Calculated properties

According to rev-vdW-DF2, HBr phase III (space group Cmc2_1, No. 36) has a theoretical direct band gap of 4.428 eV.